Calculated properties

C11H11CdN3O8 (P-1, #2) was studied in r2SCAN+rVV10, where its me* equals 21.00 m₀.

LaNi4Cu8 (I4/mmm, #139) was studied in r²SCAN, where its bulk modulus B0 equals 144 GPa.

Within r²SCAN, Ba2Cu4SnGe3 (P-4m2, #115) is found to have an occupation n_5p per Ba atom of 6.0, a mean energy of the filled barium 5p states measured from the Fermi level of -13.13 eV, an occupation n_3d per Cu atom of 9.7, a mean energy of the filled copper 3d states measured from the Fermi level of -3.06 eV, an occupation n_5s per Sn atom of 1.6 and a mean energy of the filled tin 5s states measured from the Fermi level of -7.17 eV.

Within r²SCAN, Y3Pt8Ag (R3m) is found to have a mean Y Bader volume of 14.4 Å³, a mean Pt Bader volume of 19.7 Å³ and a mean Ag Bader volume of 18.4 Å³.

Within r²SCAN, Pd15Sn4Te (P4/mmm) is found to have an occupation n_5s per Te atom of 1.8, a mean energy of the filled tellurium 5s states measured from the Fermi level of -12.37 eV, an occupation n_5p per Te atom of 3.8 and a mean energy of the filled tellurium 5p states measured from the Fermi level of -5.31 eV.

YHI (R-3m) was studied in r2SCAN+rVV10, where its computed Eg equals 0.0 eV.

Within r2SCAN+U, Ag3Cr(PO4)2 (C2/m, #12) is found to have a mean atomic volume of 12 A^3/atom.

Within HSE06, AsI (C2/m, #12) is found to have a computed direct gap Eg^dir of 1.36 eV, a computed fundamental gap including spin–orbit effects of 1.24 eV and a computed minimum vertical band gap in the presence of SOC of 1.24 eV.

Within r²SCAN, AgPtIrO6 (P-31c) is found to have a magnetization M of 0.0 μB/atom.

Within r²SCAN, V2Pd4Cu3 (C2/m, #12) is found to have a mean V Bader volume of 10.1 Å³, a mean Pd Bader volume of 16.4 Å³ and a mean Cu Bader volume of 12.1 Å³.

YCu4Zn (F-43m) was studied in r²SCAN, where its electric field gradient Vzz at Y equals 0.00 ×10²¹ V/m², its electric field gradient Vzz at Cu equals -5.52 ×10²¹ V/m², its Cu-site field-gradient asymmetry parameter equals 0.00, its Cu quadrupolar coupling constant CQ (absolute value) equals 29.4 MHz, its highest nuclear quadrupole resonance frequency of copper equals 14.7 MHz and its electric field gradient Vzz at Zn equals 0.00 ×10²¹ V/m².

Within r²SCAN, NiIn3 (Cmcm, #63) is found to have a mean atomic volume of 20 A^3/atom.

LaNi2Ga (Pmma, #51) was studied in r²SCAN, where its electric field gradient Vzz at La equals -1.71 ×10²¹ V/m², its La-site field-gradient asymmetry parameter equals 0.30, its La quadrupolar coupling constant CQ (absolute value) equals 8.53 MHz, its highest nuclear quadrupole resonance frequency of lanthanum equals 1.81 MHz, its electric field gradient Vzz at Ga equals 4.70 ×10²¹ V/m² and its Ga-site field-gradient asymmetry parameter equals 0.39.

LiLa4AlO8 (Cmmm) was studied in r²SCAN, where its energy above hull (E_hull) equals 9 meV per atom, its cohesive energy equals 6.59 eV atom⁻¹ and its density equals 6.57 g cm⁻³.

Ba2HfSe2S2 (I4/mmm, #139) was studied in r2SCAN+rVV10, where its shear modulus G equals 32.0 GPa, its Young's modulus (Y) equals 81.4 GPa, its transverse contraction ratio equals 0.27, its density equals 5.62 g cm⁻³, its bulk modulus under hydrostatic loading equals 59.6 GPa and its universal anisotropy index (5G_V/GR + KV/KR − 6) equals 0.74.

C5H5Br2N (Pca21, #29) was studied in HSE06, where its computed Eg equals 3.6 eV.